DFT results

With QSGW with the vertex, we obtain for BaGa4O7 in C2/c a vertex-corrected QSGW band gap of 6.34 eV and an E<sub>g</sub>^dir (QSGW + vertex) of 6.37 eV.
Calculations on the (331) TiNbRu<sub>2</sub> surface in Fm-3m, No. 225 with r2SCAN+rVV10 yield a surface energy σ of 2.74 J/m^2.
Calculations on Ag2MgSiSe3S in Cm with r²SCAN yield a calculated density of 4.61 g/cm3, an energy relative to competing phases of 53 meV/atom and an atomisation energy per atom of 3.47 eV/atom.
With r²SCAN, we obtain for SrLu<sub>2</sub>O<sub>4</sub> (strontium lutetium oxide) in Pnma, No. 62 a net magnetization of 0.00 μ_B/atom.
Calculations on RhTa<sub>11</sub>N<sub>12</sub> in C2, No. 5 with r²SCAN yield an atomic volume of 10.8 A^3/atom.
With r2SCAN, from the Fermi surface, we obtain for FeCoSi in Pnma, No. 62 an average plasma frequency of 4.79 eV.
With r²SCAN, we obtain for ZnIn<sub>2</sub>SnP<sub>4</sub> in I-42m, No. 121 a calculated density of 4.62 g/cm3, an energy relative to competing phases of 7 meV/atom and an atomisation energy per atom of 3.20 eV/atom.
Calculations on Nb<sub>4</sub>W<sub>5</sub> in I4/mmm, No. 139 with r²SCAN yield a calculated density of 14.25 g/cm3, an energy relative to competing phases of 16 meV/atom and a DOS(E<sub>F</sub>) of 0.53 per eV per atom.
Calculations on FeNi4Zn3 in P4/mmm with r²SCAN yield a lowest energy change on exchanging the positions of two dissimilar atoms of 0.14 eV.
Calculations on ErPaO<sub>4</sub> in P4/mmm, No. 123 with DD-r2SCANH (remark: 4f levels left out) yield a computed E<sub>g</sub> of 4.65 eV.
Calculations on Sc2Se2S in C2/m with r²SCAN yield a bulk modulus B of 55 GPa.
Calculations on Hf<sub>12</sub>Sn<sub>3</sub>MoO<sub>32</sub> in C2, No. 5 with r²SCAN yield an elastic shear modulus of 82 GPa and a modulus of elasticity in tension of 217 GPa.